Computed values

Hg1 O3 V1 (space group P-1, No. 2), isolated sheet, 2 layers by HSE06+D3(BJ) -> calculated smallest valence-to-conduction band gap at the same k-point 3.111 eV, hole effective mass (harmonic mean over directions) 0.837 mₑ
Cu2 Ge1 Mg1 Se4 (space group I-42m, No. 121), (100)-oriented surface, 5.7 Å film by HISS -> calculated smallest valence-to-conduction band gap at the same k-point 3.358 eV
BaAgSF (space group P4/nmm) by BEEF-vdW -> calculated smallest valence-to-conduction band gap at the same k-point 1.639 eV
Hf1 S2 Se2 Zr1 (space group P2_1/m, No. 11) by HSE06+D3 -> calculated smallest valence-to-conduction band gap at the same k-point 1.405 eV